Simulation summary

monoclinic nickel fluoride (NiF3) (space group P2/m) by r2SCAN+U → enthalpy of formation -1.79 eV per atom
monoclinic Rb3BP2 (space group C2/c) by r2SCAN → enthalpy of formation -0.54 eV per atom